Simulation summary

AgNiCo2 (I4/mmm) / PBEsol / average volume per atom: 12 Å^3/atom